Computed values

Be1 Cu2 (space group No. 140) | r²SCAN | enthalpy of formation -0.04 eV/atom